## Ba5Pd2Zn5 (space group C2/m)
r²SCAN results
permittivity at 633 nm (ε1): -8.4
permittivity at 633 nm (ε2): 10

## ordered Ti2Ge0.5Si0.5C (space group P-6m2)
r²SCAN results
absorption of a small sphere in water (400 to 700 nm): 12 μm²/μm³
absorption of a small sphere in water (700 to 1350 nm): 6.4 μm²/μm³

## Ca2SnSbO6 (space group P21/m)
r²SCAN results
absorption of a small sphere in water (400 to 700 nm): 9.0 μm²/μm³
absorption of a small sphere in water (700 to 1350 nm): 12 μm²/μm³

## La5Cu4GaAl15 (space group I4mm)
r²SCAN results
absorption of a small sphere in water (400 to 700 nm): 12 μm²/μm³
absorption of a small sphere in water (700 to 1350 nm): 4.4 μm²/μm³

## BiSc(BO3)2 (space group R-3)
r2SCAN+SOC results
valence spin splitting: 0.00 meV
valence spin splitting coefficient α: 0.00 eV Å
conduction spin splitting: 0.00 meV
conduction spin splitting coefficient α: 0.00 eV Å

## Fe2Pd5Au2 (space group C2/m)
r²SCAN results
volume: 15.0 Å³ per atom

## Y5Ru2Sb (space group I4/mcm)
r²SCAN results
states at the Fermi level per eV per atom of its element (Y 4d): 0.80
states at the Fermi level per eV per atom of its element (Ru 4d): 0.57
states at the Fermi level per eV per atom of its element (Sb 5s): 0.014
states at the Fermi level per eV per atom of its element (Sb 5p): 0.21

## KUTaO6 (space group Imma)
HSE results
calculated band gap: 3.60 eV